Computed values

InGa2AlO6 (space group Cm), +0.8% biaxial strain in the (001) plane / DFT-PBE / mean atomic volume: 11.7 A^3/atom